DFT results

Crystal  Symmetry  Case  Theory  Remark  Result
trigonal ordered PtS₀.₂Se₁.₆Te₀.₂  P3m1  neutral vacancy on the Se sublattice (site 8 of 8), vs. pure elements, 45 atoms/cell  MACE-MPA-0 (machine-learned potential)  doubtful: it includes the strain energy of another functional's geometry  E_f 1.19 eV
orthorhombic Y₂Ni₂Ga(010)  Immm  film thickness 5.3 Å  r²SCAN  -  calculated E_gap 0.00 eV